Simulation summary

r²SCAN gives Al8Ag (211) (I4/mmm) a γ_surf of 1.0 J m⁻². r²SCAN gives HfSrNaSbO6 (210) (F-43m) (remark: may be polar) a γ_surf of 1.7 J m⁻². r²SCAN predicts that CoFe2B2 (301) (P4/mbm) has a γ_surf of 2.8 J m⁻². r2SCAN+rVV10 predicts that InZn2AgS4 (103) (I-4) has a γ_surf of 0.7 J m⁻².